Calculations on Al4TeSeS2 [No. 160] with rVV10 yield a softest optical mode frequency at q = 0 (negative if unstable) of 21.76 cm^-1.

With GGA-PBEsol, we obtain for YScCu2Ge2 [P3m1] (on the lattice of YScAu2Ge2) a N(E) within ~0.2 eV of EF of 0.206 states/eV per atom.

Calculations on NiAs-type titanium monoarsenide [No. 194] with PBEsol+DMFT yield a largest long-lived d-shell local moment in the paramagnetic state of 0.198 μ_B, a maximum short-time (τ = 0) d-shell moment of 1.606 μ_B and a quasiparticle mass enhancement 1/Z of 1.237.

Calculations on YFeSi [No. 129] with SevenNet-l3i5 (machine-learned potential) yield a softest optical mode frequency at q = 0 (negative if unstable) of 134.8 cm^-1.

Calculations on K3ScCl6 [No. 148] with revTPSS (remark: doubtful) yield a reciprocal of the direction-averaged inverse hole effective mass of 8.029 mₑ.

With HSE, we obtain for LaAuO3 [No. 40] a density ρ of 8.445 g/cm3, a mean distance to the closest neighbouring atom of 2.070 Å, a unit-cell edge length a of 5.675 Å, a unit-cell edge length b of 13.16 Å, a c-axis lattice parameter of 4.041 Å and a ⟨dNN⟩ (Au site, 4-fold coordination) of 1.983 Å.

With r²SCAN, we obtain for Mn2RhIn [No. 216] (at the lattice parameters of Mn2CoIn) a mean distance to the closest neighbouring atom of 2.672 Å and a ⟨dNN⟩ (Rh site, 8-fold coordination) of 2.672 Å.

With r²SCAN, we obtain for Na2ZrBr6 [No. 225] a softest optical mode frequency at q = 0 (negative if unstable) of -75.76 cm^-1, an average high-frequency dielectric constant of 3.380, a n_avg (long-wavelength limit, mean over directions) of 1.839 and a birefringence Δn (ne − no) of 0.000.

With r²SCAN, we obtain for Cu3Mn [No. 166] (remark: not the ground state) a density ρ of 8.222 g/cm3, a mean distance to the closest neighbouring atom of 2.511 Å, a unit-cell edge length a of 8.176 Å, a c-axis lattice parameter of 2.570 Å and a ⟨dNN⟩ (Mn site, 8-fold coordination) of 2.526 Å.

Calculations on AgHg2BSe4 [No. 82] (+0.8% equibiaxial strain in (001)) with GGA-PBEsol yield a strain energy per atom of 0.522 meV per atom and an average in-plane normal stress (+ tensile, − compressive) of 0.441 GPa.

With GGA-PBEsol, we obtain for WInO4 [No. 65] (+2% equibiaxial strain in (001)) (remark: without LO-TO splitting) a highest Γ-point phonon frequency of 738 cm^-1.

Calculations on HgZn4Se2Te3 [No. 160] (uniaxial strain ε = +2.4% along [11-20]) with r²SCAN yield a strain energy per atom of 2.847 meV per atom and a uniaxial stress (+ tensile, − compressive) of 1.366 GPa.

Calculations on TeSe2 [No. 5] with LDA (remark: doubtful: it relaxed to a cell whose proportions differ from the given one's by over 8%) yield a volume of 25.7 Å3/atom.

Calculations on CaAl2Te2Se2 [No. 30] with GGA-PBEsol yield a static εr of 13.8.

With GFN1-xTB (tight binding), we obtain for GeSi4C5 [No. 119] (remark: doubtful) a reciprocal of the direction-averaged inverse hole effective mass of 0.709 mₑ.

Calculations on SrCdOTe [No. 186] with r²SCAN (remark: without LO-TO splitting) yield a highest Γ-point phonon frequency of 514 cm^-1.

Calculations on Zr4C3O [No. 65] with r²SCAN yield a N(E) within ~0.2 eV of EF of 0.234 states/eV per atom.

Calculations on LaCO3F [P-62m] with GGA-PBEsol yield a softest optical mode frequency at q = 0 (negative if unstable) of 53.33 cm^-1, an average high-frequency dielectric constant of 3.364, a n_avg (long-wavelength limit, mean over directions) of 1.834 and a birefringence Δn (ne − no) of 0.139.

Calculations on W5Mo [No. 123] (at the lattice parameters of Nb5Mo) with GGA-PBEsol yield a softest optical mode frequency at q = 0 (negative if unstable) of 81.15 cm^-1.

Calculations on W4PdSi5 [No. 123] with GGA-PBEsol yield a softest optical mode frequency at q = 0 (negative if unstable) of 34.20 cm^-1.

Calculations on BaBe2P2 [No. 164] with GGA-PBEsol yield an elastic constant C44 of 28.88 GPa, a ν (Hill average) of 0.276, a speed of sound (longitudinal, polycrystalline) of 5.625 km s⁻¹, an isotropic aggregate VS of 3.131 km s⁻¹ and a Debye characteristic temperature from elastic data of 394.1 K.

With GGA-PBEsol, we obtain for silver aluminum diselenide (AgAlSe2) [No. 115] a heat of formation of -0.54 eV/atom.

Calculations on SrLaAuSTe2 [No. 63] (-1.6% equibiaxial strain in (001)) with HSE yield a calculated minimum direct band gap of 1.478 eV.

With AM05, we obtain for Ti5TaN6 [No. 164] a N(E) within ~0.4 eV of EF of 0.425 states/eV per atom.